According to RPBE, Ni substituting for Cu in MgCu2 (space group Fd-3m) (1 in 16) has a DOS within ~0.4 eV of EF of 0.393 states/eV per atom.